DFT results

* hexagonal SrHfSi3O9 (P-6c2, #188), oxygen vacancy, on the crystallographic 6k site with (x, y, z) = (0.42, 0.29, 0.25): r2SCAN with HSE06 band edges (remark: further charges may be stable) E_ZPL (electron capture, initial charge +2) 3.50 eV, relaxation energy for electron capture in charge state +2 2.25 eV, mean phonon energy of the q → q − 1 electron-capture transition with q = +2 43 meV, lower bound on the Huang–Rhys factor S for electron capture in charge state +2 52.4, classical electron capture barrier for charge state +2 0.17 eV, peak emission energy E_em for electron capture at charge +2 (if radiative) 1.25 eV
* In2S3 (Cmc21): r2SCAN+rVV10 layer thickness d (between outermost atomic centres) 7.06 angstrom, interlayer spacing in the crystal 9.46 angstrom, min. interlayer contact length 3.69 angstrom
* triclinic C26H22Bi2Br6S4(010) (P-1, #2), H-terminated, with H, C, H, H, CHS, 2 C (out of C2Br) and C beneath, from the bulk band edges: r2SCAN+rVV10 IP 5.08 eV
* double perovskite Ca2MnWO6(10-1), O-terminated, with O, O and Ca beneath, from the bulk band edges: HSE06 CBM depth below vacuum 3.03 eV